Computed values

Q: What does r2SCAN+D4 give for P2H4Cl2 (Cm)?
A: The calculated direct band gap is 3.86 eV.

Q: What does r2SCAN give for PtSiS (Pca21)?
A: The density is 8.65 g/cm³, the energy relative to competing phases is -66 meV atom⁻¹ and the cohesive energy (E_coh) is 5.26 eV atom⁻¹.

Q: What does HSE06 give for Si2(NH3)O4 (R3)?
A: The average volume per atom is 10.0 Å³/atom.

Task: estimate the PBE result for TiW4 (I4/mmm).
Answer: calculated electronic band gap 0.00 eV

Task: estimate the HSEsol result for RbSbS3 (P21).
Answer: calculated direct band gap 2.56 eV, calculated Eg (with SOC) 2.43 eV, density 3.46 g/cm³ and energy relative to competing phases 42 meV atom⁻¹

Q: What does r2SCAN+U give for NaZnFeF6 (P-31c)?
A: The net magnetization is 0.00 μ_B/atom.

Q: What does r2SCAN give for CoAsTe (Pbca)?
A: The density is 7.96 g/cm³, the energy relative to competing phases is 0 meV atom⁻¹ and the cohesive energy (E_coh) is 3.51 eV atom⁻¹.

As measured, CdS (greenockite, P63mc) has a band gap of 2.4 eV.
Task: estimate the HSE06 result for rock-salt cadmium monosulfide (Fm-3m).
Answer: calculated direct band gap 2.88 eV

Task: estimate the r2SCANh result for CuB2PS2 (I-4m2).
Answer: calculated direct band gap 1.12 eV, density 3.74 g/cm³ and energy relative to competing phases 86 meV atom⁻¹

Q: What does PBEsol+Gutzwiller with U = 5 eV give for Ni6InSn (P-6m2) (u: 5.0)?
A: The Gutzwiller mass enhancement m*/m is 1.07, the Sommerfeld constant per mole of formula units from the Gutzwiller method is 7.8 mJ/(mol K²) and the RMS local magnetic moment along one axis on the most magnetic site (Gutzwiller approximation) is 0.94 μB.

Task: estimate the r2SCAN result for Ta2MoB2 (P4/mbm).
Answer: net magnetization 0.00 μ_B/atom

Q: What does r2SCAN+U give for CuCoO3 (R32)?
A: The maximum local magnetic moment is 0.96 μB, the saturation magnetization is 0.52 T and the energetic preference for ferromagnetism over the lowest-lying alternative ordering is 15 meV per magnetic atom.

Q: What does r2SCAN+rVV10 give for NbIn7S2 (P-6m2)?
A: The formation energy is -0.42 eV atom⁻¹.

Q: What does r2SCAN+U fit to orders, Monte Carlo give for CsFeO2 (I-42d) (transition: Néel)?
A: The T_N (fit to magnetic configurations) is 845 K.

Q: What does PBE give for TmNi4Be4 (I4/mmm)?
A: The average volume per atom is 11.3 Å³/atom.

Task: estimate the r2SCAN+U result for Co2F5 (Immm).
Answer: net magnetization 0.00 μ_B/atom

Q: What does r2SCAN give for VSbO4 (Cmmm)?
A: The calculated electronic band gap is 0.82 eV.

Task: estimate the r2SCAN+rVV10 result for ScSiTe3 (R-3).
Answer: average volume per atom 30.7 Å³/atom

Task: estimate the r2SCAN result for UCu2P2 (P-3m1).
Answer: density 8.40 g/cm³ and DOS at the Fermi level 0.30 per eV per atom

Q: What does r2SCAN give for TcMnAs (P-62m)?
A: The net magnetization is 1.29 μ_B/atom.

Q: What does r2SCAN give for Ni2ZrSn (Fm-3m)?
A: The formation energy is -0.49 eV atom⁻¹.

Q: What does r2SCAN give for Hf2PbB (P63/mmc)?
A: The average volume per atom is 19.2 Å³/atom.

Q: What does PBE give for HoWB4 (Cmmm)?
A: The density is 10.27 g/cm³, the energy relative to competing phases is 7 meV atom⁻¹ and the DOS at the Fermi level is 0.06 per eV per atom.

Task: estimate the r2SCAN result for LaSBr (lanthanum sulfobromide) (P21/c).
Answer: bulk elastic modulus 37 GPa